Computed values

TaMoGa (I4mm) / vdW-DF3-opt2 / V/N 16 Å3/atom
NbTi5 (P-62m) / PET-OMAD-S (machine-learned potential) / enthalpy of formation 0.0 eV per atom